DFT results

With r2SCAN+rVV10, we obtain for HfSi(110) (Pnma)/HgPo(110) (Fm3̄m) (remark: the work of separation and contact potential missed their lab checks) a contact potential difference V_CPD of -0.57 eV.